* cuprite (copper(I) oxide), O-site N, tetrahedral T_d center with net charge -1: RPBE at r2SCAN's lattice mean separation of the defect's nitrogen atom from 4 neighbouring copper atoms 1.803 Å